DFT results

Crystal; Case; Method; Remark; Result
gaseous WO(OMe)2; name: dimethoxooxotungsten; ωB97M-V//ωB97X-D3(BJ); -; W 6s weight in the excess-electron MO of the relaxed anion 5 %
gaseous WCp(CO); name: carbonyl(cyclopentadienyl)tungsten; ωB97M-V//ωB97X-D3(BJ); "a ground state's spin is unsure; spin-contaminated; the ion may have a lower form"; "W 6s weight in the excess-electron MO of the relaxed anion 53 %; W 5d weight in the excess-electron MO of the relaxed anion 20 %; C 2p weight in the excess-electron MO of the relaxed anion 8 %; excess-electron MO fraction outside the free atoms' occupied AO shells (optimized anion) 17 %; √⟨r²⟩ of the excess-electron orbital at the anion's equilibrium structure 2.1 angstrom"